{"compound": "α-cristobalite SiO2(101) slab bearing 4.9 single silanols (≡Si-OH) per square nanometer of surface", "system": "band of the twist of CH2 bonded to two C (the higher in wavenumber of 2 such; one mode per cell) at the reacting site after the step O-H* + SiMe3(NC4H8) → O-SiMe2(NC4H8)* + CH4, lateral cell size 1.6 nm²", "method": "rev-vdW-DF2", "remark": "such values missed their lab check in r2SCAN+rVV10; the product may have lower forms", "harmonic vibrational wavenumber ν̃ [cm^-1]": 1223}
{"compound": "uncovered (110) face of molybdenum", "system": "band of the C-H stretch of CH3 bonded to C (the higher in wavenumber of 2 such; one mode per cell) at the reacting site before the step Et* → CH2=CH2* + H* (earlier: Et is adsorbed alone), lateral cell size 1.1 nm²", "method": "r2SCAN+rVV10", "remark": "such values missed their lab check in r2SCAN+rVV10", "harmonic vibrational wavenumber ν̃ [cm^-1]": 3041, "Morse-estimated fundamental ν_01 [cm^-1]": 2910, "harmonic wavenumber after deuteration (H → D) [cm^-1]": 2207}
{"compound": "β-Si3N4(0001) functionalized with OH at 6.0/nm² and NH at 6.0/nm²", "system": "band of the Si-O stretch of OH bonded to Si (one mode per cell) at the reacting site after the step O-H* + SiMe3(NMe2) → O-SiMe3* + HNMe2, lateral cell size 1.5 nm²", "method": "rev-vdW-DF2", "remark": "such values missed their lab check in r2SCAN+rVV10; the product may have lower forms", "harmonic vibrational wavenumber ν̃ [cm^-1]": 888}
{"compound": "Si(100)-(2×1) with 0.5 ML NH2 and 0.5 ML H (one of each on every dimer, NH2 all on one side of the row)", "system": "band of the Hf-Cl stretch of Cl bonded to Hf (the lower in wavenumber of 2 such; one mode per cell) at the reacting site after the step N-H* + HfCl4 → N-HfCl3* + HCl, lateral cell size 1.2 nm²", "method": "r2SCAN+rVV10", "remark": "the product may have lower forms; less sure, as it couples to atoms that were held", "harmonic vibrational wavenumber ν̃ [cm^-1]": 307, "harmonic wavenumber after deuteration (H → D) [cm^-1]": 300}
{"compound": "wurtzite gallium(III) nitride", "system": "N interstitial neighboring an Al dopant on a Ga site (N_i–Al_Ga), charge +2, C1 symmetry, local vibrational mode: the 2nd highest of 8", "method": "RPBE at r2SCAN's lattice", "vibrational wavenumber in the harmonic approximation using a cell with 72 sites and a single k point [cm^-1]": 793}
{"compound": "aminated monoclinic HfO2(001) with 3.8 bridging NH2 and 3.8 bridging OH per nm²", "system": "band of the bend of OH bonded to two Hf (the 2nd highest in wavenumber of 3 such; one mode per cell) at the reacting site after the step N-H* + MoO2Cl2 → N-MoO2Cl* + HCl, lateral cell size 1.1 nm²", "method": "r2SCAN+rVV10", "remark": "such values missed their lab check in r2SCAN+rVV10; the product may have lower forms", "harmonic vibrational wavenumber ν̃ [cm^-1]": 1220, "harmonic wavenumber after deuteration (H → D) [cm^-1]": 880}
{"compound": "bare Ru(0001)", "system": "band of the skeletal bend at CH bonded to two C and two Ru (mixed with the skeletal bend at CH bonded to two C and Ru; Ru-C stretch of CH bonded to two C and Ru; one mode per cell) at the reacting site before the step C5H5* → C5H4* + H* (earlier: Cp is adsorbed alone), 1.0 nm² cell", "method": "DFT (PBEsol)", "remark": "such values missed their lab check in r2SCAN+rVV10", "harmonic vibrational wavenumber ν̃ [cm^-1]": 595}
{"compound": "wurtzite zinc(II) oxide", "space_group": "P6_3mc, hexagonal", "system": "Na dopant on a Zn site neighboring a N dopant on an O site (NaZn–NO), charge +4, C1 symmetry, local vibrational mode: the highest of 5 found about its light atoms, mainly a stretch of O-N", "method": "r2SCAN meta-GGA", "remark": "its lab check passed, but had no case like this; further local modes may be missing", "ω_harm [cm^-1]": 1360, "harmonic frequency ω with nitrogen-15 substituted for the defect's nitrogen-14 atom [cm^-1]": 1335, "harmonic vibrational frequency with ¹⁸O substituted for ¹⁶O at an O site 1.25 Å from the defect N atom [cm^-1]": 1330}
{"compound": "Ge(100)-(2×1) with 0.5 ML SH and 0.5 ML H (one of each on every dimer, SH all on one side of the row)", "system": "band of the Ge-H stretch of GeH bonded to three Ge (one mode per cell) at the reacting site after the step S-H* + MoO2Cl2 → S-MoO2Cl* + HCl, lateral cell size 1.3 nm²", "method": "DFT (PBEsol)", "remark": "the product may have lower forms", "harmonic vibrational wavenumber ν̃ [cm^-1]": 2014}
{"compound": "amorphous InGaZnO4 with a surface OH density of 6.9 nm⁻²", "system": "band of the bend of OH bonded to two Zn (one mode per cell) at the reacting site after the step O-H* + TiCl4 → O-TiCl3* + HCl, lateral cell size 1.2 nm²", "method": "r2SCAN+rVV10", "remark": "such values missed their lab check in r2SCAN+rVV10; one small patch, and a learned potential made the glass; the product may have lower forms", "harmonic vibrational wavenumber ν̃ [cm^-1]": 799, "harmonic wavenumber after deuteration (H → D) [cm^-1]": 603}
{"compound": "sapphire (aluminium oxide)", "system": "Zn dopant on an Al site neighboring a C dopant on an O site (ZnAl–CO), charge +1, C1 symmetry, local vibrational mode: the only one", "method": "HSE06 at r2SCAN's lattice", "remark": "its lab check passed, but had no case like this; may lie within the host's longitudinal optical band", "ω_harm [cm^-1]": 947}